Calculated properties

Formula & Symmetry & System & Method & Remark & Result \\
\hline
amorphous SiO2 with 4.1 OH per nm² & - & Sb atom (in C2H6NSb; bonded to N, and to 2 O of the surface) of the adsorbed product of the step O-H* + O-Sb(NMe2)2* → (O)2Sb(NMe2)* + HNMe2 (earlier: Sb(NMe2)3 binds at O-H and loses NMe2 as HNMe2), coverage 0.69 per nm² & r2SCAN on r2SCAN+rVV10 geometries & one small patch, and a learned potential made the glass; the surface is metastable, as it has a lower form; the product may have lower forms; less sure, as electrons probably drifted into a level that the hole pulls down & atoms-in-molecules (AIM) charge on Sb with the core vacancy present and its charge counted 2.24 e; gain in QTAIM electron population of the adsorbate due to the core hole (exaggerates the charge transfer) 0.34 \\
zinc-blende gallium antimonide & - & Sb-site S (SSb), charge +1, atom: Sb with 4 Ga at 2.65 to 2.68 Å, 4.3 Å from the defect & r2SCAN & - & ground-state partial charge on antimony from Bader analysis -0.31 e; Δq_Bader(Sb) relative to the pristine bulk 0.00 e \\
CoSi2 & Fm-3m & cleavage through a sheet of Sb on Si sites in the (111) plane, fluorite-type structure, 2.05 Sb per nm² or 1 per 4 primitive cells of the plane, neutral cell, cut between atomic planes 1.53 Å apart, with Si outermost on both sides, with Sb in the crystal before cleaving & r2SCAN & - & QTAIM atomic charge q(Sb) 0.34 e; shortest antimony-cobalt distance 2.389 Å; expansion perpendicular to the sheet 0.10 Å \\
antimony interstitial in amorphous Ti42Si8N50 & - & atom relaxed after insertion at the largest voids, unweighted mean over sites & r2SCAN & a learned potential made the glass & Bader effective charge of Sb at the easiest hop's saddle, positive for electron loss -0.50 e; atoms-in-molecules (AIM) volume of Sb at the saddle of the easiest diffusion jump 31.3 Å³; local magnetic moment of Sb at the transition state of the lowest-barrier jump 0 μ_B; Sb nearest-neighbor distance in the transition state of the easiest hop 2.33 Å \\
amorphous Ta50Si20N30 with one Ta atom replaced by Sb & - & sample mean, one value per site & r2SCAN & a learned potential made the glass & Bader effective charge of Sb, positive for electron loss 0.13 e; Bader volume of Sb 20.0 Å³; local moment on the Sb atom 0 μ_B; minimum interatomic distance to Sb 2.34 Å \\